Calculated properties

With DFT-PBE, we obtain for TiVC2 in R-3m a calculated density of 5.36 g/cm^3, an energy above the convex hull of competing phases of 31 meV atom⁻¹, an E_coh per atom of 7.24 eV/atom and a density of states at the Fermi energy of 0.41 per eV per atom. With r2SCAN+rVV10, we obtain for Fe2SeS in P4mm a calculated density of 4.71 g/cm^3, an energy above the convex hull of competing phases of 0 meV atom⁻¹ and an E_coh per atom of 4.36 eV/atom. Calculations on Cs5Pb3F15 in P63mc with r2SCAN+rVV10 yield a calculated density of 5.56 g/cm^3, an energy above the convex hull of competing phases of 44 meV atom⁻¹ and an E_coh per atom of 3.82 eV/atom. With DFT-r2SCAN, we obtain for U3P2Se in C2/m a calculated density of 9.93 g/cm^3, an energy above the convex hull of competing phases of -3 meV atom⁻¹, an E_coh per atom of 5.70 eV/atom and a density of states at the Fermi energy of 0.48 per eV per atom. With DFT-r2SCAN, we obtain for CrZnSbTe in P63mc a calculated density of 6.10 g/cm^3, an E_coh per atom of 2.67 eV/atom and a density of states at the Fermi energy of 0.287 per eV per atom. With r2SCAN+rVV10, we obtain for TiFe3P in P4/nmm a calculated density of 6.53 g/cm^3, an energy above the convex hull of competing phases of 44 meV atom⁻¹, an E_coh per atom of 5.21 eV/atom and a density of states at the Fermi energy of 0.57 per eV per atom. Experiment gives Y3Au3Sb4 (I-43d) a density of 9.35 g/cm³ (directly measured density). Calculations on Y3Au3Sb4 in I-43d with DFT-r2SCAN yield a calculated density of 9.19 g/cm^3, an energy above the convex hull of competing phases of -44 meV atom⁻¹ and an E_coh per atom of 4.21 eV/atom. With DFT-r2SCAN, we obtain for KAlO2 in Cmce a calculated density of 2.65 g/cm^3, an energy above the convex hull of competing phases of 62 meV atom⁻¹ and an E_coh per atom of 5.28 eV/atom. Calculations on Pt2Te2Se in R-3m with r2SCAN+rVV10 yield a calculated density of 10.55 g/cm^3, an energy above the convex hull of competing phases of 23 meV atom⁻¹, an E_coh per atom of 4.39 eV/atom and a density of states at the Fermi energy of 0.27 per eV per atom. Calculations on MgHfO2 in P63/mmc with DFT-r2SCAN yield a calculated density of 9.21 g/cm^3, an energy above the convex hull of competing phases of 188 meV atom⁻¹ and an E_coh per atom of 6.17 eV/atom. Calculations on LaMnO4 in I41/amd with DFT-PBE yield a calculated density of 4.69 g/cm^3 and an E_coh per atom of 5.88 eV/atom. Calculations on CsLiHg2Br6 in C2/m with r2SCAN+rVV10 yield a calculated density of 5.74 g/cm^3, an energy above the convex hull of competing phases of 30 meV atom⁻¹ and an E_coh per atom of 2.35 eV/atom. With r2SCAN+rVV10, we obtain for KTiSb in P4/nmm a calculated density of 3.95 g/cm^3, an E_coh per atom of 3.40 eV/atom and a density of states at the Fermi energy of 0.082 per eV per atom. Calculations on Ti2OsPd in P4/mmm with DFT-PBE yield a calculated density of 10.56 g/cm^3, an E_coh per atom of 6.25 eV/atom and a density of states at the Fermi energy of 1.10 per eV per atom. Calculations on Rb3Au3P2 in R-3m with DFT-PBE yield a calculated density of 6.10 g/cm^3, an energy above the convex hull of competing phases of -119 meV atom⁻¹ and an E_coh per atom of 2.81 eV/atom. With DFT-PBEsol, we obtain for LiZnF3 in Cm a calculated density of 3.97 g/cm^3.